First-principles data

Formula, System, Method, Remark, Hirshfeld moment of Ag [μB], Net spin moment [μB]
"one Ag atom on free-standing monolayer 1T-HfSe2 with two Se vacancies, one in each face and as close as they can be", at the transition state for passing through, r2SCAN+rVV10, the spin state depends on the k-mesh, 0.01, 1
Ag adatom on free-standing graphene with a divacancy, at its deepest site, r2SCAN+rVV10, the spin state depends on the k-mesh, 0.05, 1